DFT results

formula; space group; case; functional; remark; γ_surf [J/m2]
NiAlGe; F-43m; (110) surface, 3.9 Å film; HSE06; doubtful: it includes the strain energy of another functional's geometry; 1.44
Sc2InN3; Pmmn; (001) surface, 9.6 Å film; PBEsol; -; 1.85
NaSnF2Br; P21/m; (010) surface, 4.0 Å film; HSE06; doubtful: it includes the strain energy of another functional's geometry; 0.10
W2Pt4Ni3; C2/m; (100) surface, 8.1 Å film; HSE06; doubtful: it includes the strain energy of another functional's geometry; 3.10
WCrFeAl; F-43m; (110) surface, 4.1 Å film; HSE06; doubtful: it includes the strain energy of another functional's geometry; 1.73
Zr4Zn2S; C2/m; (010) surface, 9.4 Å film; HSE06; doubtful: it includes the strain energy of another functional's geometry; 1.76
Pb3Sn3SeTe5; P2/m; (110) surface, 11.6 Å film; PBEsol; -; 0.40
HfNb2Sb; Cmcm; (001) surface, 5.3 Å film; PBEsol; -; 2.01
CoNi2B; Cmcm; (110) surface, 12.9 Å film; PBEsol; -; 2.83
BeZn2Te3; Imm2; (100) surface, 8.4 Å film; HSE06; -; 0.29
Sc3Ir2Co; P-3m1; (10-10) surface, 7.7 Å film; HISS; doubtful: it includes the strain energy of another functional's geometry; 2.25
InSnSe3; P-1; (001) surface, 7.2 Å film; optPBE-vdW; doubtful: it includes the strain energy of another functional's geometry; 0.23